First-principles data

| formula | symmetry | case | functional | remark | result |
|---|---|---|---|---|---|
| Be1 Cd4 S5 | I-4, no. 82 | (001) in-plane biaxial strain of +2.25%, no out-of-plane cell relaxation | PBEsol | - | directionally averaged hole effective mass (harmonic mean) 0.370 m_e; elastic strain energy 8.858 meV/atom; ⟨σ∥⟩ (tension positive) 2.942 GPa |
| Ga1 Hf2 O6 Rb1 | P4/mmm, no. 123 | +1.5% (110) biaxial strain | r2SCAN | doubtful | directionally averaged hole effective mass (harmonic mean) 1.881 m_e |